Calculated properties

At the mTASK level, a neutral Yb-on-Mn antisite in Yb2MnS4 (space group Fd-3m) (28-atom cell) (remark: 4f moments left out) shows a near-Fermi-level density of states (DOS, window half-width ≈ 0.4 eV) of 0.192 states/eV per atom, a spin polarization P close to the Fermi level of -14.31 %, a cell spin magnetic moment of 15.27 μ_B and a largest local spin magnetic moment μ_spin of 4.481 μ_B.
At the HSE06 hybrid DFT level, a nanosheet of Mn1 Te6 Ti2 shows a near-Fermi-level density of states (DOS, window half-width ≈ 0.4 eV) of 0.297 states/eV per atom, a spin polarization P close to the Fermi level of 48.97 % and a largest local spin magnetic moment μ_spin of 3.769 μ_B.
According to DFT (PBEsol), a neutral tantalum-site vacancy (V_Ta) in Nb1 O6 Ta2 (space group #136) (cell size N_atoms = 36) has a near-Fermi-level density of states (DOS, window half-width ≈ 0.4 eV) of 0.275 states/eV per atom.
At the DFT (PBEsol) level, Cu4 In1 La1 (space group #65) shows a near-Fermi-level density of states (DOS, window half-width ≈ 0.4 eV) of 0.543 states/eV per atom.
According to GFN1-xTB (tight binding), C1 Ge7 Si8 (space group #6) has a near-Fermi-level density of states (DOS, window half-width ≈ 0.4 eV) of 0.143 states/eV per atom.
According to DFT (PBEsol), L12 Ni3Ge (space group #221) (remark: doubtful: the average over energy may be far from the value at the Fermi level itself, and can even change the other way) has a near-Fermi-level density of states (DOS, window half-width ≈ 0.4 eV) of 0.677 states/eV per atom.
At the r2SCAN meta-GGA level, S7 Sc5 (space group #12) shows a near-Fermi-level density of states (DOS, window half-width ≈ 0.4 eV) of 0.241 states/eV per atom.
According to r2SCAN+rVV10, chlorine at the selenium position (Cl_Se) (site 4 of 5) in Pt3 Se10 Zr2 (space group #164) (1-in-30 replacement) has a near-Fermi-level density of states (DOS, window half-width ≈ 0.4 eV) of 0.174 states/eV per atom.